DFT results

## Ti2O3(01-12) (R-3c) grown on Ru(10-11) (P6_3/mmc)
r2SCAN+rVV10 results
work of separation: 3.18 J/m²
shortest distance across: 2.18 Å
contact potential: -2.11 eV

## CoSi2(111) (Fm-3m) grown on SnS(100) (Pnma)
r2SCAN+rVV10 results
remark: this method failed a lab check: work of separation
work of separation: 0.588 J/m²

## TaIr3(110) (Pm-3m) grown on SnO2(110) (P4_2/mnm)
r2SCAN+rVV10 results
remark: this method failed a lab check: work of separation
work of separation: 2.29 J/m²

## F-43m GaP(110) on F-43m ZrCoBi(110)
r2SCAN+rVV10 results
work of separation: 1.63 J/m²
shortest distance across: 2.24 Å
interface dipole: 0.981 eV

## HfTe5(010) (Cmcm) grown on Al(110) (Fm-3m)
r2SCAN+rVV10 results
work of separation: 0.498 J/m²
shortest distance across: 2.67 Å
contact potential: 0.360 eV

## Cu(111) on V2O5(001) (shcherbinaite structure)
r2SCAN+rVV10 results
remark: this method failed a lab check: a work of adhesion's change between two substrates
work of separation: 1.08 J/m²
work of adhesion (at most twice the metal's surface energy): 1.08 J/m²
contact angle: 115 degrees

## Gd3NbO7(010) (Cmcm) grown on HfZrO4(001) (P-1) [baddeleyite (001)]
r2SCAN+rVV10 results
work of separation: 1.88 J/m²
shortest distance across: 2.07 Å
interface dipole: -0.0136 eV

## P4/nmm BaZrN2(001) on P4mm BaTiO3(100)
r2SCAN+rVV10 results
work of separation: 3.08 J/m²
shortest distance across: 2.06 Å
interface dipole: -4.36 eV

## CuAl2(110) (I4/mcm) grown on Ni3Si(111) (Pm-3m)
r2SCAN+rVV10 results
work of separation: 3.90 J/m²
shortest distance across: 2.38 Å
contact potential: -0.618 eV

## TiSi2(021) (Cmcm) grown on YAg(110) (Pm-3m)
r2SCAN+rVV10 results
work of separation: 2.91 J/m²
shortest distance across: 2.57 Å
contact potential: 1.55 eV

## PbS(100) (Fm-3m) grown on Hg2GeSe4(001) (I-4)
r2SCAN+rVV10 results
work of separation: 0.423 J/m²
shortest distance across: 3.07 Å
interface dipole: -0.168 eV

## HoNiSb(110) (F-43m) grown on Ag3PO4(110) (P-43n)
r2SCAN+rVV10 results
work of separation: 2.90 J/m²
shortest distance across: 2.07 Å
interface dipole: -1.25 eV

## TiCoSb(110) (F-43m) grown on BN(110) (F-43m)
r2SCAN+rVV10 results
work of separation: 1.25 J/m²
shortest distance across: 1.89 Å
interface dipole: -1.27 eV

## Ti2AlC(0001) (P6_3/mmc) grown on Cu2GeSe3(010) (Cc)
r2SCAN+rVV10 results
remark: this method failed a lab check: work of separation
work of separation: 3.45 J/m²

## RbBr(100) (Fm-3m) grown on HfO2(001) (Pbca)
r2SCAN+rVV10 results
work of separation: 0.521 J/m²
shortest distance across: 2.78 Å
interface dipole: -2.23 eV

## P42/mnm IrO2(101) on Pnma NiGe(011)
r2SCAN+rVV10 results
work of separation: 1.82 J/m²
shortest distance across: 1.80 Å
contact potential: 0.582 eV